First-principles data

compound; space group; case; method; remark; result
ordered Mg0.8Zn0.2S0.2Se0.8; P1; ε = -3% along [001], all other strain components zero; BLYP; -; reciprocal of the direction-averaged inverse hole effective mass 0.543 m₀
alpha-nitrogen dioxide; -; -; TASK; -; "reciprocal of the direction-averaged inverse hole effective mass 2.494 m₀; median optical excitation energy 6.228 eV"
C10H4Br2N4S4; P21/c; external pressure of 1 GPa; DFT-LDA; -; reciprocal of the direction-averaged inverse hole effective mass 1.072 m₀
MgPbHg2Te4; I-42m; -; MGGAC; -; reciprocal of the direction-averaged inverse hole effective mass 0.611 m₀
germanium carbide; R3m; -; LAK; -; reciprocal of the direction-averaged inverse hole effective mass 0.397 m₀
LiLa2NbO6; R3; -; r2SCAN meta-GGA; doubtful; reciprocal of the direction-averaged inverse hole effective mass 1.527 m₀
double perovskite barium zinc tungstate; -; -; r2SCAN meta-GGA; doubtful; reciprocal of the direction-averaged inverse hole effective mass 0.864 m₀
InPS2Se2; P1; -; TASK; doubtful; reciprocal of the direction-averaged inverse hole effective mass 0.812 m₀
ordered Mg0.375Zn0.625S0.75Te0.25; P3m1; -; vdW-DF2; -; reciprocal of the direction-averaged inverse hole effective mass 0.305 m₀
SnGe4Te5; Cm; -1% uniaxial strain along [100]; DFT-LDA; doubtful: the gap is so narrow that the bands may be inverted; reciprocal of the direction-averaged inverse hole effective mass 0.072 m₀
SrAsH; R3m; under biaxial strain of +0.75% in the (0001) plane; r2SCAN meta-GGA; -; "reciprocal of the direction-averaged inverse hole effective mass 0.292 m₀; median optical excitation energy 4.625 eV; total energy per atom referenced to zero strain 0.529 meV per atom; mean in-plane stress (negative in compression) 0.555 GPa"
ordered Ga0.5Al0.5As; P-4m2; +3.6% shear deformation between [100] and [001]; GGA-PBEsol; -; "reciprocal of the direction-averaged inverse hole effective mass 0.155 m₀; total energy per atom referenced to zero strain 4.865 meV per atom; σ_shear 1.903 GPa"
C10H6O2; P-1; at 0.5 GPa; r²SCAN+D3(BJ); -; reciprocal of the direction-averaged inverse hole effective mass 1.495 m₀
C6H2B2Cl2O4; P-1; -; PBEsol+D3(BJ); doubtful; reciprocal of the direction-averaged inverse hole effective mass 2.023 m₀
Cs3Rb2CuBiSb; R3m; external pressure of 2 GPa; r2SCAN meta-GGA; -; reciprocal of the direction-averaged inverse hole effective mass 1.058 m₀
Al4GaNP4; Imm2; -1% uniaxial strain along [001]; r2SCAN meta-GGA; -; "reciprocal of the direction-averaged inverse hole effective mass 0.455 m₀; total energy per atom referenced to zero strain 0.544 meV per atom; axial stress under uniaxial loading (tensile positive) -0.923 GPa"